First-principles data

Al2W3O12 (space group Pbcn) / r2SCAN+rVV10 (remark: the highest polar mode's) / Γ-point TO mode frequency 1062 cm⁻¹
zinc-blende GaP (space group F-43m) / SCAN / bulk modulus B0 90 GPa [lab value: bulk modulus 88.7 GPa (zincblende)]
Cs2CO3 (space group P21/c) / r2SCAN0 / theoretical smallest direct band-gap energy Eg,dir 6.13 eV
calomel (HgCl) / HSEsol (remark: the highest of several in any direction) / ωLO(q → 0) 297 cm⁻¹